DFT results

Compound, Symmetry, System, Method, ΔE_sub [eV]
Mo5Si3, C2/c, "Li substituting for Si (next to 8 Mo and 2 Si), 1 in 12", r2SCAN meta-GGA, 1.69